Simulation summary

| Compound | Space group | Case | Functional | Remark | Result |
|---|---|---|---|---|---|
| ordered Sn0.75Ge0.25O2 | Pmmm | Sb replacing Sn (site 3 of 3), 1 in every 6 substituted | GGA-PBE | - | calculated energy gap between occupied and unoccupied states 0.000 eV |
| PbSnS2 (lead tin sulfide) | Amm2 | (010) facet, 6.1 Å thick layer | GGA-PBEsol | doubtful | calculated smallest direct gap 1.158 eV |
| Cs2PdF6 | Fm-3m | Au substituting for Pd, 1 in 4 | GGA-PBEsol | - | total magnetic moment per cell 1 μ_B; largest atomic spin magnetic moment 0.419 μ_B |
| TaNb2C3 (tantalum niobium carbide) | P-3m1 | (10-10) facet, 8.2 Å thick layer | r2SCAN+rVV10 | - | density of states within about 0.2 eV of the Fermi energy 0.327 states/eV per atom |